DFT results

We ran r²SCAN on CaSO4 in P6222 (at 300 K) and found that its phonon thermal conductivity is 2.8 W/mK, its lattice thermal conductivity κ$_{pure}$ of isotopically pure material is 2.8 W/mK, its lattice thermal conductivity including grain-boundary scattering (100 nm grains) is 2.2 W/mK, its lattice heat diffusivity is 1.5 mm²/s, its volumetric specific heat at constant volume is 1.85 MJ/(m³ K) and its heat-capacity-weighted mean anharmonic linewidth relative to frequency (%) is 2.9. In experiments on CaSO4 (anhydrite, Cmcm), the thermal conductivity is 4.8 W/(m K) (approximate value for the rock-forming mineral).

When SiS in Cmc2$_{1}$, No. 36 (300 K) is calculated with r2SCAN+rVV10, the phonon thermal conductivity is 13 W/mK, the lattice thermal conductivity κ$_{pure}$ of isotopically pure material is 13 W/mK, the lattice thermal conductivity including grain-boundary scattering (100 nm grains) is 9.6 W/mK, the lattice heat diffusivity is 8.3 mm²/s, the volumetric specific heat at constant volume is 1.52 MJ/(m³ K) and the heat-capacity-weighted mean anharmonic linewidth relative to frequency (%) is 2.0.

We ran r²SCAN on the In 3d core level of orthorhombic LaInO3 in Pnma (reference: indium, in space group 139) and found that its binding energy below the valence band edge is 442.27 eV, its core-electron binding energy shift (ΔCEBE) is -1.63 eV, its initial-state BE shift is -3.23 eV and its BE shift due to core-hole screening is 1.61 eV.

When SrZnNiF$_{6}$ in P-31c, No. 163 is calculated with r2SCAN+U and HSE06, the highest polar longitudinal optical phonon frequency is 488 cm-1.

When B2 VFe is calculated with r²SCAN, the root-mean-square displacement of V along one axis at 298 K is 0.064 Å and the root-mean-square displacement of Fe along one axis at 298 K is 0.070 Å.

When conduction electrons in chalcopyrite LiGaTe$_{2}$ is calculated with HSE06 + SOC, the S at carrier concentration 1e+18 cm⁻³ and T = 300 K is -562 uV/K, the S at carrier concentration 1e+19 cm⁻³ and T = 300 K is -366 uV/K, the S at carrier concentration 1e+20 cm⁻³ and T = 300 K is -188 uV/K and the S at carrier concentration 1e+21 cm⁻³ and T = 300 K is -72 uV/K.

We ran r2SCAN + SOC on conduction electrons in Mg$_{2}$ZnWN$_{4}$ in I-42m, No. 121 and found that its S at carrier concentration 1e+18 cm⁻³ and T = 900 K is -606 uV/K, its S at carrier concentration 1e+19 cm⁻³ and T = 900 K is -408 uV/K, its S at carrier concentration 1e+20 cm⁻³ and T = 900 K is -216 uV/K and its S at carrier concentration 1e+21 cm⁻³ and T = 900 K is -69 uV/K.

We ran r²SCAN on MgGa$_{5}$O$_{8}$ in F-43m, No. 216 (remark: has imaginary modes; may be too low, without LO-TO splitting) and found that its maximum phonon frequency is 675 cm-1.